DFT results

With LDA, we obtain for Hf2PtTe6 in #148 a DOS near EF (about ±0.2 eV) of 0.336 states/eV per atom. With r²SCAN, we obtain for Fe3V in #139 (remark: doubtful) a DOS near EF (about ±0.2 eV) of 0.443 states/eV per atom, an average band velocity magnitude at EF of 4.415 10⁵ m/s, a near-EF spin polarization of -39.16 % and a max. atomic spin moment ms of 2.707 μ_B. With r²SCAN+D3(BJ), we obtain for PtReS2Se2 in #8 (fixed TaPtS2Se2 cell) a DOS near EF (about ±0.2 eV) of 0.625 states/eV per atom. Calculations on Cr4Mo3 in #12 with AM05 yield a DOS near EF (about ±0.2 eV) of 0.766 states/eV per atom. With AM05, we obtain for C2MoSi in #115 (at a pressure of 2.5 GPa) a DOS near EF (about ±0.2 eV) of 0.663 states/eV per atom and an average band velocity magnitude at EF of 3.980 10⁵ m/s. With HSE06, we obtain for AlInTi2 in #123 a DOS near EF (about ±0.2 eV) of 0.542 states/eV per atom, an average band velocity magnitude at EF of 4.312 10⁵ m/s, a Voigt–Reuss–Hill shear modulus of 72.75 GPa, a Young's modulus (Voigt–Reuss–Hill average) of 180.2 GPa, a C11 of 217.6 GPa and a C12 of 65.65 GPa. Calculations on AuNi2Ti in #123 with GGA-PBEsol yield a DOS near EF (about ±0.2 eV) of 1.481 states/eV per atom, an average band velocity magnitude at EF of 1.567 10⁵ m/s, a Voigt–Reuss–Hill shear modulus of 63.15 GPa, a Young's modulus (Voigt–Reuss–Hill average) of 171.4 GPa, a C11 of 295.1 GPa and a C12 of 123.0 GPa. Calculations on Zr6CSn in R-3 with MS-B86bl yield a DOS near EF (about ±0.2 eV) of 0.908 states/eV per atom.